Calculated properties

We ran DFT-HSE06 on interstitial Zn in B4C (Cm) and found that its Zn–B nearest-neighbour bond length for charge +2 is 2.00 Å, its Zn–B nearest-neighbour bond length for charge 0 is 1.94 Å and its Zn–B nearest-neighbour bond length for charge -2 is 1.95 Å.
When Zn at an interstitial site in cubic boron arsenide is calculated with DFT-HSE06, the Zn–B nearest-neighbour bond length for charge 0 is 2.12 Å.